First-principles data

Cu₄Co₈Nb₃Hf (space group Pm-3m), lattice fixed to that of HfNb₃Co₈Al₄ by DFT-PBEsol → average nearest-neighbor distance ⟨dNN⟩ 2.534 Å, mean Cu-site bond distance (CN = 8) 2.557 Å
Sb4Te3 (space group R-3m), -4.5% uniaxial strain along [11-20], other dimensions held by DFT (r2SCAN) → average nearest-neighbor distance ⟨dNN⟩ 2.967 Å, minimum first-shell distance around Sb 2.877 Å, d_max from Sb to its first coordination shell 3.161 Å